Simulation summary

crystal, symmetry, case, theory, remark, result
Ni₄Ta₃, "I4/mmm, #139", "[100] axis strained by +2%, remaining dimensions unchanged", EAM (force field), -, "total energy per atom referenced to zero strain 2.009 meV per atom; uniaxial stress (+ tensile, − compressive) 2.368 GPa"
Al₂Sc₃Y₃N₈, "R3m, #160", +0.75% [1-100] uniaxial strain, PBEsol, -, "total energy per atom referenced to zero strain 0.573 meV per atom; uniaxial stress (+ tensile, − compressive) 2.092 GPa"
Mn₆S₄SeTe, "Cm, #8", +1% [001] uniaxial strain, SevenNet-0 (machine-learned potential), not the ground state, "total energy per atom referenced to zero strain 0.333 meV per atom; uniaxial stress (+ tensile, − compressive) 0.442 GPa"
BiSnSe₃, "R-3, #148", under biaxial strain of +1.6% in the (0001) plane, r2SCAN+D3(BJ), -, total energy per atom referenced to zero strain 3.759 meV per atom; average of the two in-plane principal stresses (tension taken as positive) 1.287 GPa
Zn₂Ag₂Sr₃Sb₄, "P-3m1, #164", "+4.5% shear, axes [1-100] and [0001]", PET-OMAD-S (machine-learned potential), -, total energy per atom referenced to zero strain 2.941 meV per atom; shear component of the stress tensor 0.737 GPa
GaIn₄P₃As₂, "Imm2, #44", under biaxial strain of +2% in the (001) plane, PBEsol, -, total energy per atom referenced to zero strain 5.287 meV per atom; average of the two in-plane principal stresses (tension taken as positive) 1.661 GPa
Ir₂SrP₂, "I4/mmm, #139", +1.5% [110] uniaxial strain, PET-MAD-S 1.6 (machine-learned potential), -, "total energy per atom referenced to zero strain 2.862 meV per atom; uniaxial stress (+ tensile, − compressive) 3.079 GPa"
chalcopyrite CuGaS2, I-42d, "+1.5% uniaxial strain along [100], other dimensions held", PET-OMat-S (machine-learned potential), -, "total energy per atom referenced to zero strain 1.395 meV per atom; uniaxial stress (+ tensile, − compressive) 1.541 GPa"
Al₈Cu₄Np, "I4/mmm, #139", under biaxial strain of +4.5% in the (001) plane, PET-OMat-S (machine-learned potential), -, total energy per atom referenced to zero strain 35.65 meV per atom; average of the two in-plane principal stresses (tension taken as positive) 7.729 GPa
In6P3AsSb2, P3m1, +1% uniaxial strain along [0001], OFR2, -, "total energy per atom referenced to zero strain 1.228 meV per atom; uniaxial stress (+ tensile, − compressive) 0.896 GPa"
M'-YTaO4, P2/c, +3.6% shear strain between [100] and [010], MACE-MPA-0+D3(BJ) (machine-learned potential), -, total energy per atom referenced to zero strain 3.226 meV per atom; shear component of the stress tensor 2.320 GPa
Al₂Ga₃InAs₂Sb₄, "P1, #1", +1% [010] uniaxial strain, r2SCAN, -, "total energy per atom referenced to zero strain 0.755 meV per atom; uniaxial stress (+ tensile, − compressive) 0.903 GPa"
NiPt₇, "Fm-3m, #225", -2% [111] uniaxial strain, HSEsol, "doubtful: the cells may be in different spin or electronic states, so their differences needn't come from the stated change", "total energy per atom referenced to zero strain -61.86 meV per atom; uniaxial stress (+ tensile, − compressive) -7.026 GPa"
chalcopyrite CuBSe2, I-42d, "-4.5% biaxial strain in the (001) plane, other dimensions held", vdW-DF-cx, -, total energy per atom referenced to zero strain 56.17 meV per atom; average of the two in-plane principal stresses (tension taken as positive) -12.79 GPa
barium titanium selenide, "P6₃/mmc, #194", -2% [0001] uniaxial strain, rMS-RPBEl, -, "total energy per atom referenced to zero strain 3.047 meV per atom; uniaxial stress (+ tensile, − compressive) -1.592 GPa"
Ga₃In₃PSb₅, "Pm, #6", +0.8% [001] uniaxial strain, r2SCAN, -, "total energy per atom referenced to zero strain 0.518 meV per atom; uniaxial stress (+ tensile, − compressive) 0.719 GPa"
AuBe5-type Ni₅U, -, under biaxial strain of +2% in the (001) plane, r2SCAN+SOC, -, total energy per atom referenced to zero strain 8.287 meV per atom; average of the two in-plane principal stresses (tension taken as positive) 5.177 GPa
TlBa₂PCl₂, "P-6m2, #187", "(0001)-plane biaxial strain: +4.5%, cell clamped out of plane", PBEsol, -, total energy per atom referenced to zero strain 26.23 meV per atom; average of the two in-plane principal stresses (tension taken as positive) 2.669 GPa
Mg₅CaAs₄, "P-3m1, #164", under biaxial strain of -1% in the (0001) plane, PET-MAD-S 1.6 (machine-learned potential), -, total energy per atom referenced to zero strain 1.933 meV per atom; average of the two in-plane principal stresses (tension taken as positive) -1.418 GPa
Ag₂Ca, "Imma, #74", under biaxial strain of -1% in the (001) plane, PBEsol, -, total energy per atom referenced to zero strain 0.970 meV per atom; average of the two in-plane principal stresses (tension taken as positive) -0.644 GPa
scandium disilicide, "Cmcm, #63", "+1.5% shear, axes [010] and [100]", PET-MAD-S 1.6 (machine-learned potential), -, total energy per atom referenced to zero strain 1.192 meV per atom; shear component of the stress tensor 1.475 GPa
GaIn₃P₃Sb, "Cm, #8", +1.5% [010] uniaxial strain, r2SCAN, -, "total energy per atom referenced to zero strain 1.457 meV per atom; uniaxial stress (+ tensile, − compressive) 1.198 GPa"
AlCu₂Ti, "P6₃/mmc, #194", under biaxial strain of +1.5% in the (0001) plane, PET-OMat-S (machine-learned potential), -, total energy per atom referenced to zero strain 5.495 meV per atom; average of the two in-plane principal stresses (tension taken as positive) 4.030 GPa
GeSi₄C₂, "R3m, #160", under biaxial strain of +1.5% in the (0001) plane, PBEsol, doubtful, total energy per atom referenced to zero strain 2.341 meV per atom
C₅FeO₅, "C2/c, #15", under biaxial strain of -2.4% in the (100) plane, r2SCAN+rVV10, -, total energy per atom referenced to zero strain 1.363 meV per atom; average of the two in-plane principal stresses (tension taken as positive) -0.681 GPa
PdPt₂Ta, "Pmmn, #59", "(001)-plane biaxial strain: +1.6%, cell clamped out of plane", SevenNet-l3i5 (machine-learned potential), -, total energy per atom referenced to zero strain 13.45 meV per atom; average of the two in-plane principal stresses (tension taken as positive) 8.106 GPa
Zn₂Be₄Se₅Te, "P3m1, #156", under biaxial strain of +0.5% in the (0001) plane, r2SCAN, -, total energy per atom referenced to zero strain 0.445 meV per atom; average of the two in-plane principal stresses (tension taken as positive) 0.777 GPa
In₂B₂PAs₃, "Cm, #8", under biaxial strain of -0.75% in the (010) plane, PBEsol, -, total energy per atom referenced to zero strain 1.280 meV per atom; average of the two in-plane principal stresses (tension taken as positive) -1.360 GPa
AgMg₂F₅, "Cmcm, #63", under biaxial strain of +2% in the (001) plane, SevenNet-l3i5 (machine-learned potential), -, total energy per atom referenced to zero strain 3.684 meV per atom; average of the two in-plane principal stresses (tension taken as positive) 2.219 GPa
RuAl2, Fddd, "+3.6% uniaxial strain along [010], other dimensions held", PET-OMat-S+D3(BJ) (machine-learned potential), -, "total energy per atom referenced to zero strain 15.71 meV per atom; uniaxial stress (+ tensile, − compressive) 9.722 GPa"
Ni₆PdIr₂Fe₃, "Pmm2, #25", under biaxial strain of +1.2% in the (001) plane, SevenNet-l3i5 (machine-learned potential), -, total energy per atom referenced to zero strain 2.398 meV per atom; average of the two in-plane principal stresses (tension taken as positive) 2.578 GPa
AlMoV₂, "P4₂/mmc, #131", "[110] axis strained by -1.5%, remaining dimensions unchanged", MACE-MPA-0 (machine-learned potential), -, "total energy per atom referenced to zero strain 2.562 meV per atom; uniaxial stress (+ tensile, − compressive) -3.846 GPa"